First-principles data

Si(111), with one OH on each top Si atom, surface Si atom (bonded to O and 3 Si; 1.7 Å below the surface's top heavy atom; one of 9 alike) by r2SCAN ΔSCF on r2SCAN+rVV10 geometries (remark: an idealized termination) → Si 2p3/2 binding energy (referenced to the vacuum level, calibrated to one measured line) 104.40 eV, Si 2p3/2 chemical shift referenced to the substrate's own Si 2p3/2 line 0.78 eV, initial-state component of the Si 2p3/2 binding energy shift with respect to the substrate line 0.39 eV, ΔBE_final(Si 2p3/2) vs. substrate peak 0.39 eV
SiO2(101) (α-cristobalite, single SiOH: 4.9 nm⁻²), Si atom (in Cl4Si2; bonded to Cl and Si, and to O of the surface) of the adsorbed product of the step O-Si(SiCl3)Cl2* + H → O-Si(SiCl3)Cl* + HCl (earlier: Si2Cl6 binds at O-H and loses Cl as HCl; SiCl3 = trichlorosilyl), at a coverage of 0.61/nm² by PBEsol ΔSCF on r2SCAN+rVV10 geometries (remark: its lab check passed, but had no case like this; the product may have lower forms) → Si 2p3/2 core-level binding energy (CLBE, from the surface's pre-adsorption vacuum level, aligned to one measured peak) 107.63 eV, Si 2p3/2 chemical shift referenced to the substrate's own Si 2p3/2 line -0.77 eV